Computed values

Calculations on solid Ga(hfac)(Me)2 (hypothetical molecular crystal isostructural with the In analogue, space group I41/a, 8 f.u. per primitive cell, ordered approximation to a disordered crystal) with PBE0-D4//rev-vdW-DF2 (remark: the same calculation in rev-vdW-DF2 missed its lab check on differences between like compounds) yield a latent heat of sublimation at 298 K of 60.5 kJ/mol. Calculations on the sublimation Al2(NMe2)4(Me)2(s) → Al2(NMe2)4(Me)2(g) (hypothetical molecular crystal isostructural with the Ga analogue, space group P21/c, 4 f.u. per primitive cell, ordered approximation to a disordered crystal) with rev-vdW-DF2 (remark: this method missed its lab check on differences between like compounds; this functional's sublimation energies depend on the pseudopotentials) yield a latent heat of sublimation at 298 K of 103.6 kJ/mol.